Computed values

ordered NaBr0.75Cl0.25 [Pm-3m] was studied in r2SCAN+rVV10, where its VB1–VB2 splitting equals 0.00 eV. BeZnSn2As4 [I-4] was studied in DFT (r2SCAN), where its VB1–VB2 splitting equals 0.00 eV. Within r2SCAN+rVV10, Tl2CaSnCl6 [R3] is found to have a VB1–VB2 splitting of 0.86 eV. K2Mg(H2P2O7)2·2H2O [P-1] was studied in DFT (r2SCAN), where its VB1–VB2 splitting equals 0.00 eV. SrIn2P2 [P6_3/mmc] was studied in r2SCAN+rVV10, where its VB1–VB2 splitting equals 0.98 eV. Within r2SCAN+rVV10, Rb4Sb2S5 [Cm] is found to have a VB1–VB2 splitting of 0.22 eV. Within DFT (r2SCAN), FrNaPbF6 [P312] is found to have a VB1–VB2 splitting of 0.01 eV. Na2Tl(CO3)(PO4) [P21/m] was studied in DFT (r2SCAN), where its VB1–VB2 splitting equals 0.00 eV. SrSmInBr6 [P-31c] was studied in r2SCAN+rVV10, where its VB1–VB2 splitting equals 0.39 eV. Ag3TaSe3S [R3m] was studied in r2SCAN+rVV10, where its VB1–VB2 splitting equals 0.05 eV. ordered BaTe0.5S0.5 [P4/mmm] was studied in r2SCAN+rVV10, where its VB1–VB2 splitting equals 0.00 eV. K2Zn3Cl8 [C2/m] was studied in r2SCAN+rVV10, where its VB1–VB2 splitting equals 0.00 eV. Y4GeO8 [Pnma] was studied in DFT (r2SCAN), where its VB1–VB2 splitting equals 0.00 eV. Within r2SCAN+rVV10, PaBrCl4 [Pnnm] is found to have a VB1–VB2 splitting of 0.00 eV. Within DFT (r2SCAN), Er2B2O5Cl2 [Pbam] is found to have a VB1–VB2 splitting of 0.00 eV. BiAu3O6 [C2/m] was studied in DFT (r2SCAN), where its VB1–VB2 splitting equals 0.77 eV. CaNbO4 [P-1] was studied in DFT (r2SCAN), where its VB1–VB2 splitting equals 0.45 eV. Ca3Y2Si3O12 [Ia-3d] was studied in DFT (r2SCAN), where its VB1–VB2 splitting equals 0.00 eV. Within r2SCAN+rVV10, Na2ZnGeSe4 [I-4] is found to have a VB1–VB2 splitting of 0.51 eV. Within r2SCAN+rVV10, C9H15N5O3 [P-1] is found to have a VB1–VB2 splitting of 0.14 eV. Within DFT (r2SCAN), Sr2ZrGeO6 [Fm-3m] is found to have a VB1–VB2 splitting of 0.00 eV. Within r2SCAN+rVV10, Ra3SrTe4 [Cmmm] is found to have a VB1–VB2 splitting of 0.00 eV. Sr3Sc2Bi4 [C2/m] was studied in r2SCAN+rVV10, where its VB1–VB2 splitting equals 0.00 eV. Bi2TaO5F [Pca2_1] was studied in DFT (r2SCAN), where its VB1–VB2 splitting equals 0.01 eV.